DFT results

## PtTe₂ in P3̄m1, trigonal, -1.5% isotropic strain within the (101̄0) plane
AM05 results
DOS near EF (about ±0.2 eV): 0.416 states/eV per atom
average vF: 5.458 10⁵ m/s

## HfMoTe₄, 2D sheet, in-plane εxx = εyy = +0.8%
r²SCAN results
remark: doubtful: the cells may differ in a second way, such as a distortion that only some of them made, so their differences needn't come from the stated change
vacuum work function: 5.38 eV

## PbGeCSi in P3m1, trigonal
PW91 results
remark: doubtful: it includes the strain energy of another functional's geometry
E_form: 0.66 eV/atom

## 2H-WTe₂
r²SCAN+rVV10 results
theoretical smallest direct gap: 1.075 eV